{"compound": "SrMnPdAs2", "space_group": "I-4m2", "system": "(100) surface, 4.2 Å film", "method": "LDA+SOC", "maximum site-projected spin moment [μB]": 3.088, "largest orbital moment magnitude on any atom [μB]": 0.015}
{"compound": "PoSbBr", "space_group": "No. 156", "system": "nanosheet, number of layers: 3", "method": "r2SCAN+D3(BJ)", "remark": "doubtful", "WF [eV]": 6.54}
{"compound": "TlF", "space_group": "Pmmn", "system": "(010) surface, 13.3 Å film", "method": "GGA-PBEsol", "calculated band gap [eV]": 2.45}
{"compound": "TaNb2WC3", "space_group": "No. 160", "system": "neutral tungsten-on-tantalum antisite, supercell size: 28 atoms, reference: pure elements", "method": "HSE06", "remark": "doubtful: it includes the strain energy of another functional's geometry", "defect formation enthalpy ΔH_f [eV]": 1.00}
{"compound": "MgZrAg", "space_group": "No. 129", "system": "(101)-oriented surface, film thickness 12.6 Å", "method": "r²SCAN", "WF [eV]": 3.42}
{"compound": "Co5Al6", "space_group": "No. 12", "method": "r²SCAN", "unit cell dimension a [angstrom]": 6.853, "b-axis lattice constant [angstrom]": 11.98, "cell length c [angstrom]": 4.001}
{"compound": "KRbZrCl4Br2", "space_group": "No. 82", "method": "GGA-PBEsol", "remark": "doubtful", "average electron effective mass [mₑ]": 1.97}
{"compound": "TaAs", "space_group": "No. 63", "method": "rVV10", "DOS near E_F (about ±0.4 eV) [states/eV per atom]": 0.484}